Computed values

antiparallel bilayer of H-WTe2 on H-MoTe2 in AbA BaB stacking, sites lettered from the bottom, anions in capitals, strained to a common lattice / LDA (remark: not checked against measurements) / perpendicular distance between facing atomic planes of neighbouring layers 3.283 Å / electrostatic potential step Δφ across the slab (vacuum above minus below) 48.2 mV / interlayer shear mode frequency in the rigid-layer approximation 19.8 1/cm / layer-breathing mode (LBM) frequency for rigid layers 26.9 1/cm
antiparallel bilayer HfS2 with AbC AcB stacking, under a vertical pressure of 1 GPa, sites lettered from the bottom, anions in capitals / optB86b-vdW (remark: not checked against measurements; sensitive to the choice of valence shells) / perpendicular distance between facing atomic planes of neighbouring layers 2.894 Å
vdW heterobilayer (top layer HfS2, bottom layer ZrS2, 0° twist, AbC AbC stacking), sites lettered from the bottom, anions in capitals, strained to a common lattice / r2SCAN+rVV10 (remark: not checked against measurements) / perpendicular distance between facing atomic planes of neighbouring layers 3.010 Å / electrostatic potential step Δφ across the slab (vacuum above minus below) 25.4 mV / interlayer shear mode frequency in the rigid-layer approximation 18.5 1/cm / layer-breathing mode (LBM) frequency for rigid layers 36.1 1/cm / interlayer charge transfer (electrons moved from the lower to the upper layer) -0.72 ×10¹² cm⁻²
WSSe/MoSe2 heterobilayer with AbA BaB stacking (WSSe on top, Se-W-S from bottom to top), sites lettered from the bottom, anions in capitals, strained to a common lattice / optB86b-vdW (remark: not checked against measurements; sensitive to the choice of valence shells) / perpendicular distance between facing atomic planes of neighbouring layers 3.194 Å
parallel bilayer of boron phosphide on MoS2 in AbA Bc stacking, sites lettered from the bottom, anions in capitals, strained to a common lattice / r2SCAN+rVV10 (remark: not checked against measurements) / perpendicular distance between facing atomic planes of neighbouring layers 3.368 Å / electrostatic potential step Δφ across the slab (vacuum above minus below) 197.4 mV / interlayer shear mode frequency in the rigid-layer approximation 28.5 1/cm / layer-breathing mode (LBM) frequency for rigid layers 57.5 1/cm / interlayer charge transfer (electrons moved from the lower to the upper layer) -8.13 ×10¹² cm⁻²
an antiparallel bilayer of PtS2 on GaS in AbbA BaC stacking, sites lettered from the bottom, anions in capitals, strained to a common lattice / r2SCAN+rVV10 (remark: not checked against measurements) / perpendicular distance between facing atomic planes of neighbouring layers 3.131 Å / electrostatic potential step Δφ across the slab (vacuum above minus below) -93.6 mV / interlayer shear mode frequency in the rigid-layer approximation 15.7 1/cm / layer-breathing mode (LBM) frequency for rigid layers 30.3 1/cm / interlayer charge transfer (electrons moved from the lower to the upper layer) 2.78 ×10¹² cm⁻²
parallel bilayer of boron phosphide on WS2 in AbA Bc stacking, sites lettered from the bottom, anions in capitals, strained to a common lattice / LDA (remark: not checked against measurements) / perpendicular distance between facing atomic planes of neighbouring layers 3.196 Å / electrostatic potential step Δφ across the slab (vacuum above minus below) 193.6 mV / interlayer shear mode frequency in the rigid-layer approximation 30.8 1/cm / layer-breathing mode (LBM) frequency for rigid layers 57.3 1/cm
a parallel bilayer of BN in Ab Bc stacking, at +4% biaxial strain, sites lettered from the bottom, anions in capitals / r2SCAN+rVV10 (remark: not checked against measurements) / perpendicular distance between facing atomic planes of neighbouring layers 3.294 Å / electrostatic potential step Δφ across the slab (vacuum above minus below) 141.6 mV / interlayer shear mode frequency in the rigid-layer approximation 38.3 1/cm / layer-breathing mode (LBM) frequency for rigid layers 87.2 1/cm / atom-averaged electrostatic potential of the upper layer minus that of the lower layer 137.7 mV / interlayer charge transfer (electrons moved from the lower to the upper layer) -3.63 ×10¹² cm⁻²
antiparallel bilayer of MoS2 in AbA BaB stacking, sites lettered from the bottom, anions in capitals / LDA (remark: not checked against measurements) / perpendicular distance between facing atomic planes of neighbouring layers 2.923 Å / interlayer shear mode frequency in the rigid-layer approximation 25.3 1/cm / layer-breathing mode (LBM) frequency for rigid layers 40.3 1/cm
bilayer of α-In2Se3-type In2S3 (fourfold side up) on α-In2Se3-type In2S3 (fourfold side down) in AbBcA BcAaB stacking, sites lettered from the bottom, anions in capitals / r2SCAN+rVV10 (remark: not checked against measurements) / perpendicular distance between facing atomic planes of neighbouring layers 2.968 Å / interlayer shear mode frequency in the rigid-layer approximation 15.3 1/cm / layer-breathing mode (LBM) frequency for rigid layers 24.7 1/cm
a bilayer of α-In2Se3 (fourfold side down) on α-In2Se3 (fourfold side up) in AcBbA BcCaB stacking, under a vertical pressure of 8 GPa, sites lettered from the bottom, anions in capitals / optB86b-vdW (remark: not checked against measurements; a layer's own planes slip at some shifts, so it may keep its form only by symmetry; the stacking is a saddle in r2SCAN+rVV10 once the layers' own planes may shear; sensitive to the choice of valence shells) / perpendicular distance between facing atomic planes of neighbouring layers 2.358 Å
parallel-stacked HfSe2 (top)/GaSe (bottom) bilayer in the AbbA BcA configuration, sites lettered from the bottom, anions in capitals, strained to a common lattice / LDA (remark: not checked against measurements) / perpendicular distance between facing atomic planes of neighbouring layers 2.988 Å / electrostatic potential step Δφ across the slab (vacuum above minus below) -93.5 mV / interlayer shear mode frequency in the rigid-layer approximation 14.9 1/cm / layer-breathing mode (LBM) frequency for rigid layers 28.9 1/cm
bilayer 3R-WSe2 with stacking sequence AbA-BcB from bottom to top, under a vertical pressure of 8 GPa, sites lettered from the bottom, anions in capitals / LDA (remark: not checked against measurements) / perpendicular distance between facing atomic planes of neighbouring layers 2.605 Å / electrostatic potential step Δφ across the slab (vacuum above minus below) -145.8 mV / interlayer shear mode frequency in the rigid-layer approximation 31.2 1/cm / layer-breathing mode (LBM) frequency for rigid layers 53.1 1/cm / splitting between the two highest valence bands at K 190 meV / atom-averaged electrostatic potential of the upper layer minus that of the lower layer -140.5 mV
antiparallel bilayer PtS2 with AbC AcB stacking, under a vertical pressure of 8 GPa, sites lettered from the bottom, anions in capitals / r2SCAN+rVV10 (remark: not checked against measurements) / perpendicular distance between facing atomic planes of neighbouring layers 2.362 Å / electrostatic potential step Δφ across the slab (vacuum above minus below) 192.6 mV / interlayer shear mode frequency in the rigid-layer approximation 34.4 1/cm / layer-breathing mode (LBM) frequency for rigid layers 61.0 1/cm / atom-averaged electrostatic potential of the upper layer minus that of the lower layer 176.8 mV / interlayer charge transfer (electrons moved from the lower to the upper layer) -9.34 ×10¹² cm⁻²
bilayer 3R-WS2 with stacking sequence AbA-BcB from bottom to top, under a vertical pressure of 4 GPa, sites lettered from the bottom, anions in capitals / LDA (remark: not checked against measurements) / perpendicular distance between facing atomic planes of neighbouring layers 2.630 Å / electrostatic potential step Δφ across the slab (vacuum above minus below) -137.9 mV / interlayer shear mode frequency in the rigid-layer approximation 30.1 1/cm / layer-breathing mode (LBM) frequency for rigid layers 48.7 1/cm / splitting between the two highest valence bands at K 166 meV / atom-averaged electrostatic potential of the upper layer minus that of the lower layer -135.6 mV
2L InSe in the parallel AbbA BccB structure, under a vertical pressure of 2 GPa, sites lettered from the bottom, anions in capitals / rev-vdW-DF2 (remark: not checked against measurements; sensitive to the choice of valence shells) / perpendicular distance between facing atomic planes of neighbouring layers 2.718 Å
a bilayer of α-In2Se3-type Ga2Se3 (fourfold side down) in AbBcA BcCaB stacking, sites lettered from the bottom, anions in capitals / r2SCAN+rVV10 / perpendicular distance between facing atomic planes of neighbouring layers 3.229 Å / layer-breathing mode (LBM) frequency for rigid layers 22.0 1/cm
1L WSSe (Se-W-S, Se side down) on 1L WSe2 in the AbA BcB configuration, sites lettered from the bottom, anions in capitals, strained to a common lattice / optB86b-vdW (remark: not checked against measurements; sensitive to the choice of valence shells) / perpendicular distance between facing atomic planes of neighbouring layers 3.229 Å
a bilayer of H-WSTe (Te-W-S from the bottom) on MoSe2 in AbA BcB stacking, sites lettered from the bottom, anions in capitals, strained to a common lattice / LDA (remark: not checked against measurements) / perpendicular distance between facing atomic planes of neighbouring layers 3.305 Å / electrostatic potential step Δφ across the slab (vacuum above minus below) -1234.5 mV / interlayer shear mode frequency in the rigid-layer approximation 15.6 1/cm / layer-breathing mode (LBM) frequency for rigid layers 26.8 1/cm
antiparallel bilayer ZrSe2 with AbC AcB stacking, under a vertical pressure of 8 GPa, sites lettered from the bottom, anions in capitals / optB86b-vdW (remark: not checked against measurements; sensitive to the choice of valence shells) / perpendicular distance between facing atomic planes of neighbouring layers 2.533 Å
antiparallel bilayer SnSe2 with AbC AcB stacking, at +4% biaxial strain, sites lettered from the bottom, anions in capitals / optB86b-vdW (remark: not checked against measurements; sensitive to the choice of valence shells) / perpendicular distance between facing atomic planes of neighbouring layers 2.699 Å
parallel-aligned HfSe2 homobilayer with AbC/AbC registry, sites lettered from the bottom, anions in capitals / r2SCAN+rVV10 / perpendicular distance between facing atomic planes of neighbouring layers 3.119 Å / interlayer shear mode frequency in the rigid-layer approximation 14.4 1/cm / layer-breathing mode (LBM) frequency for rigid layers 27.0 1/cm
bilayer 3R-MoSe2 with stacking sequence AbA-BcB from bottom to top, under a vertical pressure of 0.5 GPa, sites lettered from the bottom, anions in capitals / rev-vdW-DF2 (remark: not checked against measurements; sensitive to the choice of valence shells) / perpendicular distance between facing atomic planes of neighbouring layers 3.089 Å
vdW heterobilayer (top layer PtSe2, bottom layer HfSe2, 0° twist, AbC AbC stacking), sites lettered from the bottom, anions in capitals, strained to a common lattice / rev-vdW-DF2 (remark: not checked against measurements; sensitive to the choice of valence shells) / perpendicular distance between facing atomic planes of neighbouring layers 2.903 Å